Computed values

Formula, Symmetry, Case, Method, Result
MnFePdNi5, Amm2, "-3.6% strain along [010], no Poisson relaxation", MACE-MPA-0 (machine-learned potential), strain energy 13.74 meV/atom; stress along the uniaxial loading direction (positive for tension) -10.59 GPa
ScPb2SbO6, Imm2, -1.6% isotropic strain within the (100) plane, PET-MAD-S 1.6 (machine-learned potential), strain energy 5.326 meV/atom; mean biaxial stress (tension positive) -4.064 GPa
GaBN2, P3m1, +1.6% isotropic strain within the (0001) plane, MACE-MPA-0 (machine-learned potential), strain energy 6.148 meV/atom; mean biaxial stress (tension positive) 6.913 GPa
In3GaTe4, P3m1, +2% isotropic strain within the (0001) plane, PBE+D3(BJ), strain energy 4.676 meV/atom; mean biaxial stress (tension positive) 1.103 GPa